First-principles data

* L12 ZrIr3 in Pm-3m: RPBE + Boltzmann transport with electron-phonon scattering (remark: the same calculation in r2SCAN missed its lab check) phonon-limited electrical resistivity at 295 K 11.0 μΩ·cm, electron mean free path λ at 295 K, from the ρλ product and the phonon-limited resistivity 7.45 nm